Computed values

Compound; Symmetry; Case; Functional; Remark; Electron affinity [eV]
thortveitite-type indium germanate; C2/m; (110) facet, outermost layer 2 O, subsurface In, from the bulk band edges; HSE06 hybrid DFT; -; 4.94
La2Mn2O3Se2; I4/mmm; (101) facet, outermost layer MnO, subsurface La, from the bulk band edges; r2SCAN meta-GGA; -; 1.91
KPrSiS4; P21; (001) surface, ending in K over S, from the bulk band edges; r2SCAN+rVV10; 4f levels left out; 1.66
Co2Mn3O8; Pmn21; (110) facet, outermost layer O, subsurface Mn (out of MnO), O (out of MnO2), MnO (out of MnO2), O (out of MnO), O and MnO, from the bulk band edges; HSE06 hybrid DFT; -; 4.67
KTe3O6F; R-3; (10-11) facet, outermost layer O, subsurface Te2O2F, from the bulk band edges; HSE06 hybrid DFT; -; 3.16
LiSr3IrO6; C2/c; (110) facet, outermost layer O, subsurface LiSr, from the bulk band edges; HSE06 hybrid DFT; -; 3.34
CuMnCrO4; Imma; (001) facet, outermost layer 2 O, subsurface 2 Cr, from the bulk band edges; r2SCAN meta-GGA; -; 4.39
BaTiSi3O9; P-6c2; (0001) facet, outermost layer a half layer of BaTi, subsurface 3 O, from the bulk band edges; r2SCAN meta-GGA; -; 0.28
BaSr2O3; P-3m1; (10-11) surface, ending in half a plane of Ba over O, from the bulk band edges; HSE06 hybrid DFT; -; -0.21
skutterudite Co2Ge3S3; -; (10-11) facet, outermost layer Ge2S2, subsurface GeS2, from the bulk band edges; HSE06 hybrid DFT; -; 3.90
MgZrN2; I41/amd; (100) facet, outermost layer MgZrN2, subsurface MgZrN2, from the bulk band edges; r2SCAN meta-GGA; -; 3.23
half-Heusler DyNiBi; -; (111) facet, outermost layer Dy, subsurface Ni, from the bulk band edges; r2SCAN meta-GGA; 4f levels left out; 2.73
bismuth niobate; C2/c; (111) facet, outermost layer O, subsurface O and BiO2, from the bulk band edges; HSE06 hybrid DFT; -; 4.73
Ba2MgB6O12; R-3; (0001) facet, outermost layer Ba, subsurface B3O6, from the bulk band edges; r2SCAN meta-GGA; -; -0.55
orthorhombic lanthanum gallate; -; (100) facet, outermost layer O, subsurface LaGaO, from the bulk band edges; r2SCAN meta-GGA; -; 2.23
ordered ZnSn0.5Ge0.5P2; I-4; (101) facet, outermost layer a half layer of P, subsurface Zn, from the bulk band edges; HSE06 hybrid DFT; -; 3.23